DFT results

* CTi$_{2}$Zr (No. 194), same cell size and shape as Ti$_{2}$AlC: OFR2 density of states within about 0.2 eV of the Fermi energy 0.606 states/eV per atom
* Ge$_{3}$Se$_{5}$Sn$_{3}$Te (No. 99): DFT-r2SCAN electron effective mass m* 0.18 m_0
* Al$_{7}$As$_{2}$P$_{5}$ (No. 160): DFT-r2SCAN electron effective mass m* 0.33 m_0
* MoCoPt2 (P4/mmm): DFT (LDA) density of states within about 0.2 eV of the Fermi energy 1.506 states/eV per atom, ⟨v$_{F}$⟩ 2.521 10⁵ m/s, spin polarisation near the Fermi level 5.63 %, maximum spin magnetic moment on a single atom 0.370 μB
* Rh3NiAl4 (P4/mmm): DFT-HSE06 lowest Γ-point phonon frequency excluding acoustic modes (imaginary reported as negative) 98.84 cm-1
* Pt$_{2}$S$_{2}$Se$_{4}$Ta (No. 156), uniaxial strain ε = -1% along [11$\bar{2}$0]: HSE06+D3(BJ) calculated band gap 0.0 eV
* AgCaPdSi$_{2}$ (No. 119): DFT-PBEsol lowest Γ-point phonon frequency excluding acoustic modes (imaginary reported as negative) 108.3 cm-1
* AlAu3O6 (C2/m), -0.5% uniaxial strain along [010]: DD-r²SCANH calculated min. direct gap 2.680 eV
* ZrTe2 (P63mc): r²SCAN+rVV10 density of states within about 0.2 eV of the Fermi energy 0.252 states/eV per atom
* beta-MnO$_{2}$, +1.5% (001) biaxial strain, out-of-plane dimension fixed: TASK total magnetic moment per atom 0.0 μ_B/atom
* Ta$_{3}$W$_{13}$ (No. 38), at 2.5 GPa: DFT-r2SCAN lattice parameter a 6.366 Å, b 9.008 Å, c-axis lattice parameter 9.015 Å, mass per unit volume 18.84 g/cm^3, mean nearest-neighbor separation 2.743 Å, shortest Ta nearest-neighbour distance 2.753 Å
* Hf4TiNbN6 (P3m1), +3.6% shear strain between [0001] and [1-100]: DFT-PBEsol calculated band gap 0.0 eV
* ordered Cs$_{0.5}$K$_{0.5}$InF$_{3}$ (No. 146), +1.6% biaxial strain parallel to (10$\bar{1}$0): DFT-HSE06 calculated band gap 4.1 eV
* Hf2Pt3Ni3 (Pmmm): optB88-vdW density of states within about 0.2 eV of the Fermi energy 0.255 states/eV per atom
* Pt$_{2}$Se$_{10}$Sn$_{2}$Ti (No. 12), at 1.5 GPa: r²SCAN+D3(BJ) volume per atom 23 Å^3/atom
* Cu$_{3}$SbTe$_{4}$ (No. 121): DFT-PBEsol volume per atom 27 Å^3/atom
* CBr2Se4 (Pna21): HSE06+D3 calculated band gap 2.5 eV
* Al$_{2}$Ti (No. 59), +0.75% biaxial strain parallel to (001): DFT-PBEsol density of states within about 0.2 eV of the Fermi energy 0.711 states/eV per atom, total energy per atom referenced to zero strain 0.885 meV per atom, ⟨σ$_{∥}$⟩ (tension positive) 1.401 GPa
* Hf$_{2}$Se$_{8}$VZr (No. 12): BEEF-vdW (remark: doubtful: it includes the strain energy of another functional's geometry) formation enthalpy -1.1 eV/atom
* Mg6NAsBi2 (Fm-3m): DFT-PBEsol volume per atom 20 Å^3/atom
* Sc3HfCd4 (P4/mmm): DFT-PBEsol (remark: without LO-TO splitting) top zone-centre optical mode 196 cm-1
* Pt2Al (Pnma), +2.4% biaxial strain in the (010) plane: optPBE-vdW density of states within about 0.4 eV of the Fermi energy 0.369 states/eV per atom
* AlH$_{6}$LiTl$_{2}$ (No. 225): LAK volume per atom 13 Å^3/atom
* NaO$_{5}$PTi (No. 15): DFT-HSE06 calculated min. direct gap 4.636 eV
* AsBa$_{2}$BiZn (No. 11), -3% (010) biaxial strain, out-of-plane dimension fixed: DFT-HSE06 mean nearest-neighbor separation 2.748 Å, shortest Bi nearest-neighbour distance 2.779 Å, longest center-to-vertex distance in the Bi coordination polyhedron 2.779 Å
* SnPtS4 (P-4m2): mBEEF electron effective mass m* 0.65 m_0
* BN$_{3}$Zr$_{4}$ (No. 221), at 2 GPa: DFT-PBEsol density of states within about 0.2 eV of the Fermi energy 0.311 states/eV per atom
* Co$_{2}$Ti (No. 141): DFT-PBEsol lattice parameter a 3.517 Å, c-axis lattice parameter 22.22 Å, mass per unit volume 8.011 g/cm^3, mean nearest-neighbor separation 2.454 Å
* In$_{2}$Mg (No. 139), uniaxial strain ε = +3% along [110]: MACE-MPA-0 (machine-learned potential) total energy per atom referenced to zero strain 1.423 meV per atom, stress along the uniaxial loading direction (positive for tension) 0.596 GPa
* Au7Pt2 (P-31m): DFT-HSE06 calculated band gap 0.0 eV
* IrO$_{4}$Sr$_{2}$ (No. 139): DFT-HSE06 formation enthalpy -2.0 eV/atom
* PtSi (No. 194), same cell size and shape as PtGe: DFT-HSE06 calculated band gap 0.0 eV; vs measured: unstrained PtSi (phase not stated): band gap 0 eV (metallic, no gap)